We ran DFT (r2SCAN) on Cu<sub>2</sub>GeS<sub>2</sub>Se (space group Imm2, #44) (-1% (001) biaxial strain) and found that its maximum distance from Ge to its first-shell neighbors is 2.457 Å and its out-of-plane strain normal to (001) is 1.189 %. When MnP-type PtGe (space group Pnma) (-0.75% biaxial strain in the (100) plane) is calculated with DFT (r2SCAN), the maximum distance from Ge to its first-shell neighbors is 2.683 Å and the out-of-plane strain normal to (100) is 0.850 %. We ran hybrid DFT (HSE06) on Cs4SiGeS6 (space group Cm) (at 4 GPa) and found that its maximum distance from Ge to its first-shell neighbors is 2.275 Å and its ΔV/V<sub>0</sub> is -16.59 %. When Zr<sub>3</sub>Co<sub>4</sub>Ge<sub>4</sub> (zirconium cobalt germanide) (space group Immm, #71) is calculated with DFT (r2SCAN), the maximum distance from Ge to its first-shell neighbors is 2.863 Å.